DFT results

## α-cristobalite SiO2(101) with 4.9 single silanols per nm², band of the Si-O stretch of OH bonded to Hf and Si (mixed with the torsion of OH bonded to Si; 2 modes per cell) at the reacting site before the step Hf-O-H* + TiCl4 → Hf-O-TiCl3* + HCl (earlier: HfCl4 binds at O-H and loses Cl as HCl, then H2O replaces the grafted group's Cl with OH, releasing HCl (three times)), 1.6 nm² cell
PBEsol results
remark: not checked against measurements; rough, from few k-points
per-cell infrared absorption intensity summed over x and y in the surface plane: 300 km/mol